Calculated properties

Task: estimate the HSE06 + transition-state theory with r²SCAN prefactors result for interstitial hydrogen in amorphous indium gallium zinc oxide (In:Ga:Zn = 1:4:1) (174-atom cell, configuration 6) (remark: a learned potential made the glass; the activation energy is too high, to judge by measurements).
Answer: base-10 logarithm of the defect diffusivity in cm²/s at 100 °C, Fermi energy at the conduction band edge, with trapping at charge -1 -21.0, base-10 logarithm of the defect diffusivity in cm²/s at 200 °C, Fermi energy at the conduction band edge, with trapping at charge -1 -16.7, base-10 logarithm of the defect diffusivity in cm²/s at 300 °C, Fermi energy at the conduction band edge, with trapping at charge -1 -14.0 and base-10 logarithm of the defect diffusivity in cm²/s at 400 °C, Fermi energy at the conduction band edge, with trapping at charge -1 -12.0